Computed values

Pca2_1 ZrO2 (011) slab in vacuum (8 cation layers), polar axis c, at -1.5% biaxial strain, bare | r2SCAN+rVV10 (remark: not checked against measurements) | in-plane stress along the cell's 5.19 Å edge (of the equally strained bulk crystal, positive if tensile) -6.21 GPa | in-plane stress perpendicular to the cell's 5.19 Å edge (of the equally strained bulk crystal, positive if tensile) -5.15 GPa | in-plane shear stress magnitude along the cell's 5.19 Å edge (of the equally strained bulk crystal) 0.01 GPa